First-principles data

With rev-vdW-DF2, we obtain for the (100) cerium nickel borocarbide surface (I4/mmm) (5.4 Å slab) (remark: doubtful: it includes the strain energy of another functional's geometry) a surface energy per unit area of 2.32 J/m².
With HSE06, we obtain for Mg2ZnCd3O6 (Cm) (remark: doubtful: it includes the strain energy of another functional's geometry) an energy relative to the composition-weighted average of MgZn$_{2}$O$_{3}$ and MgCd$_{2}$O$_{3}$ in their P3m1 forms of 10.23 meV per atom.
With r2SCAN, we obtain for AlGaInN$_{3}$ (P2$_{1}$) an a-axis length of 5.670 angstrom, a lattice parameter b of 5.273 angstrom, a lattice parameter c of 5.675 angstrom, a D$_{calc}$ of 5.723 g cm⁻³, an average distance from each atom to its closest neighbor of 1.943 angstrom and a conventional unit-cell parameter β of 119.9 deg.
In the lab, SiC (P63mc) shows a band gap of 3.2 eV (4H, 300 K). Calculations on 4H-silicon carbide with PBE yield a theoretical largest energy gap near the Fermi level of 2.215 eV and a theoretical highest occupied to lowest unoccupied eigenvalue gap of 2.215 eV.
Calculations on the (001) barite-type KO$_{4}$Cl surface (7.3 Å slab) with PET-MAD-S 1.6+D3(BJ) (machine-learned potential) yield a surface energy per unit area of 0.24 J/m².
With PBEsol, we obtain for the (11-20) surface of Ga3As2Sb (P3m1) (8.2 Å film) an average distance from each atom to its closest neighbor of 2.484 angstrom, a distance between the top and bottom atomic planes of the slab of 7.190 angstrom and a shortest interatomic distance of 2.441 angstrom.
With PBEsol, we obtain for SrBaC$_{4}$N$_{4}$S$_{4}$ (C2) a longitudinal sound velocity v$_{l}$ (polycrystalline) of 3.642 km/s, a S-wave velocity of the polycrystalline material of 1.990 km/s and a Debye temperature Θ$_{D}$ from the average sound velocity of 244.1 K.
With PBEsol, we obtain for a (100) slab of ZrTaN (around 8 angstroms thick, outermost zirconium swapped out for niobium) a work function of 4.21 eV.
Calculations on the (100) Pt$_{2}$GeSi surface (Pmma) (4.9 Å slab) with PBEsol yield a work function of 5.01 eV.
Calculations on silicon-site arsenic ($\mathrm{As_{Si}}$) (site 3 of 5) in W$_{4}$GeSi$_{7}$ (Amm2) (substituted fraction x = 1/14) with SCAN yield a density of states within about 0.4 eV of the Fermi energy of 0.149 states/eV per atom.
Calculations on the (001) B1 magnesium telluride surface (14.9 Å slab) with PBE yield an electron affinity (EA) of 4.48 eV.
With PW91, we obtain for the (001) FeSi-type osmium monosilicide surface (9.5 Å slab) a work function of 4.89 eV.